First-principles data

DFT (r2SCAN) gives the Pd-Cu-Sn compound Pd2CuSn (Pmmn, orthorhombic) an average DOS within approximately ±0.2 eV of the Fermi level of 0.385 states/eV per atom and a ΔE relative to Pmma of -61.51 meV/atom.

DFT (r2SCAN) predicts that SrMg2AgSi (I4mm) has an average DOS within approximately ±0.2 eV of the Fermi level of 0.389 states/eV per atom.

DFT (PBEsol) predicts that the La-Ir-Ni-Pb compound La3IrNi2Pb3 (P-62m, hexagonal) has an average DOS within approximately ±0.2 eV of the Fermi level of 0.493 states/eV per atom.

hybrid DFT (HSE06) gives the Hf-Al compound Hf5Al (P-62m, hexagonal) (on the lattice of Ti5Al) an average DOS within approximately ±0.2 eV of the Fermi level of 0.386 states/eV per atom.

PBEsol+SOC gives MnBPb (P21/m, monoclinic) an average DOS within approximately ±0.2 eV of the Fermi level of 0.764 states/eV per atom, a maximum site-projected spin moment of 3.154 μ_B and a largest magnitude of the atomic orbital moment μL of 0.034 μ_B.

DFT (r2SCAN) gives the W-Pt compound W8Pt (I4/mmm, tetragonal) (at 16 GPa) an average DOS within approximately ±0.2 eV of the Fermi level of 0.719 states/eV per atom.

OFR2 gives the Zr-W-Cr compound Zr2W3Cr (R-3m, rhombohedral) an average DOS within approximately ±0.2 eV of the Fermi level of 0.506 states/eV per atom.

DFT (r2SCAN) gives the Au-Ag-Cu-In compound AuAgCu2In (R3m, rhombohedral) an average DOS within approximately ±0.2 eV of the Fermi level of 0.311 states/eV per atom.